DFT results

We ran optB88-vdW//rev-vdW-DF2 on the reaction Si3H8* → SiH3SiH2SiH2* + H* on Si-terminated NiSi2(111) precovered with 1.7 PF3 per nm² (cell cross-section 1.15 nm^2) (remark: the same calculation in rev-vdW-DF2 missed its lab check on clean surfaces' barriers; an adsorbed state may be short-lived; only an estimate, as no saddle converged) and found that its reverse activation barrier from the separately adsorbed products is 1.51 eV.